BiInWO$_6$ (Pca2$_1$) by r2SCAN+rVV10 => shear modulus 56 GPa, Young's modulus (Y) 144 GPa
Sr$_8$Ca$_8$Y$_7$Ru$_8$O$_{45}$(BO$_3$) (P1) by r2SCAN => volumetric mass density 5.10 g/cm^3, signed distance to the hull of all other phases (positive above) 37 meV per atom, crystal binding energy relative to isolated atoms 5.83 eV per atom
CuZn$_2$AlP$_8$ (P2$_1$/c) by r2SCAN+rVV10 => shear modulus 49 GPa, Young's modulus (Y) 123 GPa
(100) CuMnSe$_2$ surface (I$\bar{4}$2d) by r2SCAN => WF 5.83 eV
(121) BeAl$_2$O$_4$ surface (Pnma) by r2SCAN => ionization potential 7.19 eV
(100) Fe$_5$GeSi$_2$ surface (Cmcm) by r2SCAN => surface energy 1.81 J m-2
(001) NbMnCo$_2$ surface (P4/mmm) by r2SCAN => surface energy 2.26 J m-2
CaRhO$_3$ (I4/m) by r2SCAN => volumetric mass density 5.49 g/cm^3, signed distance to the hull of all other phases (positive above) 6 meV per atom, crystal binding energy relative to isolated atoms 5.12 eV per atom, density of states at the Fermi energy 0.23 per eV per atom
Si$_3$N$_4$ (P6/m) by r2SCAN => volumetric mass density 2.72 g/cm^3, signed distance to the hull of all other phases (positive above) 113 meV per atom, crystal binding energy relative to isolated atoms 5.91 eV per atom [expt.: Si3N4 (hexagonal): cohesive energy = 5.93 eV per atom (atomization energy from thermochemical data at 298 K); Si3N4 (β, P63/m): density = 3.192 g/cm³ (observed density)]
TlGa$_{11}$As$_{12}$ (P3m1) by r2SCAN => shear modulus 44 GPa, Young's modulus (Y) 110 GPa
T2-MgAl$_2$C$_2$ by r2SCAN+rVV10 => K$_0$ 145 GPa
Ge$_2$Sb (C2/m) by r2SCAN => K$_0$ 36 GPa
BaSrCu$_4$Te$_4$ (P2$_1$/m) by r2SCAN => heat of formation -0.83 eV per atom
Au3ScO6 (R-3m) by HSE06 => heat of formation -0.84 eV per atom
Ni$_{17}$Rh$_2$O$_{20}$ (P$\bar{1}$) by r2SCAN+U => largest atomic magnetic moment 1.67 μ_B, net magnetization 0.00 T, energy gain of the FM state over the most stable alternative spin configuration -87 meV per magnetic atom
Na3InO3 (P-1) by HSE06 => magnetic moment 0.00 μB/atom